DFT results

Within ωB97X-D3(BJ), the gas-phase ligand exchange ScCl3 + AlH3 → ScHCl2 + AlH2Cl is found to have a Sc-H distance (new bond in the first product) of 1.79 Å, a Sc-H Mayer bond order (new bond in the first product) of 0.96, a Hirshfeld charge on the Sc in the first product of 0.71 e, a Al-Cl distance (new bond in the second product) of 2.10 Å, a Al-Cl Mayer bond order (new bond in the second product) of 1.18 and a Hirshfeld charge on the Al in the second product of 0.52 e.

Within ωB97X-D3(BJ), gaseous ScH (name: scandium monohydride) (remark: a ground state's spin is unsure) is found to have a Sc-H distance of 1.787 Å.

Within ωB97X-D3(BJ), gaseous ScHEt2 (name: diethylhydridoscandium) is found to have a Sc-H distance (center to ligand) of 1.861 Å, a Sc-C distance (center to ligand) of 2.152 Å, a C-Sc-C angle of 121 degrees and a C-Sc-H angle of 119 degrees.

gaseous ScH2⁻ (singlet, anion of: scandium dihydride) was studied in ωB97X-D3(BJ), where its Sc-H distance (center to ligand) equals 1.914 Å and its H-Sc-H angle equals 116 degrees.

Within ωB97X-D3(BJ), gaseous ScH2⁺ (singlet, cation of: scandium dihydride) (remark: a ground state's spin is unsure) is found to have a Sc-H distance (center to ligand) of 1.722 Å and a H-Sc-H angle of 110 degrees.